DFT results

| Formula | Symmetry | Functional | Remark | Result | measured |
|---|---|---|---|---|---|
| Y₂HfSi | No. 86 | DFT-r2SCAN | - | D_calc 6.57 g/cm³; decomposition energy (negative if stable) 193 meV/atom; atomization energy per atom 5.18 eV atom⁻¹; DOS at the Fermi level 0.80 per eV per atom | - |
| KBaBi₂MnFe₃O₁₀ | No. 25 | DFT-r2SCAN | - | G 57 GPa; Young's modulus 147 GPa | - |
| Ca₄HfAs₄ | No. 218 | DFT-r2SCAN | - | E_f -1.30 eV atom⁻¹ | - |
| PdOsS₃ | No. 10 | r2SCAN+rVV10 | - | D_calc 7.78 g/cm³; decomposition energy (negative if stable) 72 meV/atom; atomization energy per atom 4.89 eV atom⁻¹; DOS at the Fermi level 0.09 per eV per atom | - |
| TeO₃ | No. 148 | r2SCAN+rVV10 | - | D_calc 5.31 g/cm³; atomization energy per atom 3.70 eV atom⁻¹ | TeO3 (amorphous, α): density 5.075 g/cm³ (289 K) |
| SnGeO | No. 63 | r2SCAN+rVV10 | - | volume 18.7 Å³/atom | - |
| Ca4P2Se | Pbam | DFT-r2SCAN | - | net spin moment 0.00 μ_B/atom | - |
| Ga₂TeF₄ | No. 14 | r2SCAN+rVV10 | - | volume 17.2 Å³/atom | - |
| Mn2TiO5 | Cc | r2SCAN+U | not an altermagnet | maximum spin polarization of the current over all directions 0.00 %; maximum altermagnetic spin splitting 0.00 eV; mean altermagnetic spin-splitting energy ⟨ΔE⟩ 0.000 eV | - |
| AuCrSnTe₅ | No. 10 | r2SCAN+rVV10 | - | volume 28.9 Å³/atom | - |
| GdBrF | No. 186 | r2SCAN+rVV10 | - | volume 21.7 Å³/atom | - |
| Zr₃Ti₂Fe₂Pd₄Sn₅ (100) | No. 137 | DFT-r2SCAN | - | electron work function 4.22 eV | - |